{"formula": "WCu2", "sg": "#191", "xc": "DFT-HSE06", "formation enthalpy [eV atom⁻¹]": 0.5}
{"formula": "Pb2GeSiO8", "sg": "#12", "xc": "SCAN+rVV10", "remark": "doubtful: it includes the strain energy of another functional's geometry", "formation enthalpy [eV atom⁻¹]": -1.6}
{"formula": "Ti2AlC", "sg": "#160", "xc": "SevenNet-0 (machine-learned potential)", "formation enthalpy [eV atom⁻¹]": -0.8}
{"formula": "LaYCu2Ge2", "sg": "P-3m1", "xc": "PET-MAD-S 1.6 (machine-learned potential)", "formation enthalpy [eV atom⁻¹]": -0.8}